According to r2SCAN+rVV10, CH5NTeZn (Pbca) has a quadrupole coupling size (Zn) of 2.76 MHz, a highest NQR line (Zn) of 0.788 MHz, a field gradient Vzz (C) of 2.76 ×10²¹ V/m², a field gradient's asymmetry (C) of 0.08, a field gradient Vzz (Te) of -13.1 ×10²¹ V/m² and a field gradient's asymmetry (Te) of 0.18.

At the r2SCAN level, Hf3Au2In3 (P-62m) shows a quadrupole coupling size (In) of 167 MHz and a highest NQR line (In) of 26.0 MHz.

At the r2SCAN level, BaSrAg5Al5 (Amm2) shows a quadrupole coupling size (Sr) of 26.5 MHz and a highest NQR line (Sr) of 4.31 MHz.

According to r2SCAN, Sc2Mn3Ru (P63/mmc) has a quadrupole coupling size (Mn) of 29.5 MHz, a highest NQR line (Mn) of 8.09 MHz, a field gradient Vzz (Ru) of -6.55 ×10²¹ V/m², a field gradient's asymmetry (Ru) of 0.95, a quadrupole coupling size (Ru) of 72.9 MHz and a highest NQR line (Ru) of 19.4 MHz.

According to r2SCAN, Ti2CuGa (P4/mmm) has a quadrupole coupling size (Cu) of 21.7 MHz, a highest NQR line (Cu) of 10.9 MHz, a field gradient Vzz (Ga) of -5.67 ×10²¹ V/m², a field gradient's asymmetry (Ga) of 0.00, a quadrupole coupling size (Ga) of 23.4 MHz and a highest NQR line (Ga) of 11.7 MHz.

At the r2SCAN level, Ca3Sc2ZrAs6 (C2/m) shows a quadrupole coupling size (Zr) of 1.34 MHz and a highest NQR line (Zr) of 0.401 MHz.

At the r2SCAN+U+rVV10 level, β-TiBr3 (P63/mcm) shows a quadrupole coupling size (Br) of 119 MHz and a highest NQR line (Br) of 61.6 MHz.

According to r2SCAN+rVV10, Cs2PtCl4F2 (I4/mmm) has a quadrupole coupling size (Cl) of 51.8 MHz, a highest NQR line (Cl) of 25.9 MHz, a field gradient Vzz (F) of 22.1 ×10²¹ V/m² and a field gradient's asymmetry (F) of 0.00.

According to r2SCAN, MgPdAg14 (Amm2) has a quadrupole coupling size (Pd) of 69.0 MHz and a highest NQR line (Pd) of 20.6 MHz.

At the r2SCAN+U level, NaSmCoWO6 (P21) shows a quadrupole coupling size (Co) of 100 MHz, a highest NQR line (Co) of 21.5 MHz, a field gradient Vzz (W) of 8.05 ×10²¹ V/m² and a field gradient's asymmetry (W) of 0.45.

At the r2SCAN level, Ca3Ga4Ge2 (P-62m) shows a quadrupole coupling size (Ge) of 70.6 MHz and a highest NQR line (Ge) of 11.8 MHz.

According to r2SCAN, Sc2Pd3Au3 (R32) has a quadrupole coupling size (Pd) of 146 MHz and a highest NQR line (Pd) of 43.8 MHz.

At the r2SCAN level, SrMgPt2Al (I-4m2) shows a quadrupole coupling size (Mg) of 3.52 MHz, a highest NQR line (Mg) of 1.06 MHz, a field gradient Vzz (Al) of 0.10 ×10²¹ V/m², a field gradient's asymmetry (Al) of 0.00, a quadrupole coupling size (Al) of 0.340 MHz and a highest NQR line (Al) of 0.102 MHz.

At the r2SCAN level, MgMnHfS4 (Imma) shows a quadrupole coupling size (Mn) of 25.0 MHz, a highest NQR line (Mn) of 7.48 MHz, a field gradient Vzz (Hf) of -10.1 ×10²¹ V/m², a field gradient's asymmetry (Hf) of 0.09, a quadrupole coupling size (Hf) of 826 MHz and a highest NQR line (Hf) of 177 MHz.

According to r2SCAN, La2InGaO6 (P21/c) has a quadrupole coupling size (In) of 23.8 MHz, a highest NQR line (In) of 3.66 MHz, a field gradient Vzz (Ga) of -0.93 ×10²¹ V/m², a field gradient's asymmetry (Ga) of 0.45, a quadrupole coupling size (Ga) of 3.84 MHz and a highest NQR line (Ga) of 1.98 MHz.

At the r2SCAN level, Na3Ta2NbN6 (C2/m) shows a quadrupole coupling size (Nb) of 18.6 MHz and a highest NQR line (Nb) of 3.10 MHz.

At the r2SCAN+rVV10 level, C2H7NO2S (P21/c) shows a quadrupole coupling size (S) of 5.01 MHz and a highest NQR line (S) of 2.75 MHz.

At the r2SCAN+rVV10 level, Rb6Au3BrCl2 (C2/m) shows a quadrupole coupling size (Cl) of 0.351 MHz and a highest NQR line (Cl) of 0.178 MHz.

At the r2SCAN level, CoGa2S4 (I-42m) shows a quadrupole coupling size (Ga) of 1.58 MHz, a highest NQR line (Ga) of 0.790 MHz, a field gradient Vzz (S) of -10.1 ×10²¹ V/m², a field gradient's asymmetry (S) of 0.56, a quadrupole coupling size (S) of 17.0 MHz and a highest NQR line (S) of 8.94 MHz.

At the r2SCAN level, Mg2ZrZn6 (P6/mmm) shows a quadrupole coupling size (Zr) of 8.66 MHz, a highest NQR line (Zr) of 2.60 MHz, a field gradient Vzz (Zn) of -6.40 ×10²¹ V/m², a field gradient's asymmetry (Zn) of 0.56, a quadrupole coupling size (Zn) of 18.9 MHz and a highest NQR line (Zn) of 5.37 MHz.

At the r2SCAN level, NaVSe2F2 (P21) shows a quadrupole coupling size (V) of 2.95 MHz and a highest NQR line (V) of 0.582 MHz.

At the r2SCAN level, Ba3SrCa2Mo2O12 (P-4m2) shows a quadrupole coupling size (Ca) of 0.188 MHz, a highest NQR line (Ca) of 0.038 MHz, a field gradient Vzz (Mo) of 0.43 ×10²¹ V/m², a field gradient's asymmetry (Mo) of 0.58, a quadrupole coupling size (Mo) of 0.226 MHz and a highest NQR line (Mo) of 0.064 MHz.

According to r2SCAN+rVV10, BaBiCuTe3 (P21/m) has a quadrupole coupling size (Bi) of 133 MHz, a highest NQR line (Bi) of 21.9 MHz, a field gradient Vzz (Cu) of 2.10 ×10²¹ V/m², a field gradient's asymmetry (Cu) of 0.08, a quadrupole coupling size (Cu) of 11.2 MHz and a highest NQR line (Cu) of 5.59 MHz.

At the r2SCAN level, HfCoRhCu (Pmmm) shows a quadrupole coupling size (Co) of 45.6 MHz, a highest NQR line (Co) of 9.77 MHz, a field gradient Vzz (Rh) of -8.22 ×10²¹ V/m², a field gradient's asymmetry (Rh) of 0.36, a field gradient Vzz (Cu) of 2.38 ×10²¹ V/m² and a field gradient's asymmetry (Cu) of 0.66.